First-principles data

formula; space group; system; theory; remark; result
amorphous-phase Al2O3; -; one He atom, in a ring of 5 Al and 5 O atoms at the bottleneck of a single cell, with a closest contact of 1.86 Å (He–Al), centered 1.76 Å from the nearest atom in the unperturbed amorphous structure; PBE0-D3(BJ) on r2SCAN+rVV10 geometries; "not checked against measurements; a learned potential made the glass"; "permeation barrier (highest point on the lowest-barrier path through the glass, relative to the free gas) 1.33 eV; overall diffusion barrier along the optimal minimum-energy path (MEP) through the glass, referenced to the lowest-energy site 1.24 eV"
bare W(110); -; "reaction HfCp(NMe2)3 → C11H22HfN3* + H* (by C-H scission; HfCp(NMe2)3 = (cyclopentadienyl)tris(dimethylamido)hafnium) at a full inhibitor layer of benzaldehyde (bound by benzaldehyde → C7H5O* + ½ H2; 2.0 per nm²), 1.48 nm² cell, gas at 10 Pa"; transition-state theory on rev-vdW-DF2//r2SCAN+rVV10; "not checked against measurements; a product has no bond to the surface, and might desorb; an unconfirmed saddle; with estimated vibrations"; log10(k_rev/s⁻¹) at 250 °C 6.4
4H-SiC; P63mc; F on C's site next to N on C's site, 4H polytype, charge 0, on the C site with 4 Si at 1.89 Å and the C site with 4 Si at 1.88 to 1.90 Å, atom: Si with 1 F at 1.64 Å, 2 C at 1.83 Å and 3 Si at 2.40 to 2.65 Å, 1.6 Å from the defect; HSE06 ΔSCF on r2SCAN geometries; "such values missed their lab check; the frozen core may make Si's shifts 10 to 20% too large"; "silicon 2p core-electron binding energy minus its value at the same site in the defect-free lattice 0.26 eV; Si 2p core-level binding energy shift relative to the average over Si sites in the perfect crystal 0.28 eV"
gas-phase DEA channel FeF2(CO) + e⁻ → FeF2⁻ + CO; -; -; PBE0-D3(BJ)//ωB97X-D3(BJ); not checked against measurements; thermochemical threshold at 0 K -0.88 eV